Calculated properties

Task: estimate the GGA-PBEsol result for In2AlP2As (P3m1, no. 156).
Answer: E_form -0.28 eV/atom

In the lab, AgInTe2 (I-42d) shows a formation enthalpy of -123 kJ/mol.
Task: estimate the optB86b-vdW result for chalcopyrite AgInTe2 (remark: doubtful: it includes the strain energy of another functional's geometry).
Answer: E_form -0.20 eV/atom

Q: What does MS1 give for NiCu4 (P42/m, no. 84) (8 GPa)?
A: The near-Fermi-level density of states (DOS, window half-width ≈ 0.4 eV) is 0.484 states/eV per atom.

Task: estimate the LAK result for Li2CdIn (F-43m, no. 216) (remark: doubtful: it includes the strain energy of another functional's geometry).
Answer: E_form -0.30 eV/atom